DFT results

HfSn3SSe7 (space group P3m1), +2.4% biaxial strain in the (0001) plane, other dimensions held by DFT-LDA -> calculated bandgap 0.29 eV
Ba2SF2 (space group P-3m1) by DFT (PBEsol) -> K0 54 GPa
DyCoSi (space group P4/nmm) by PET-OMat-S (machine-learned potential) (remark: without LO-TO splitting) -> highest-frequency Γ mode without LO–TO splitting 360 cm^-1
LaInSe2 (space group R3m) by mTASK (remark: doubtful) -> me* 1.65 m_e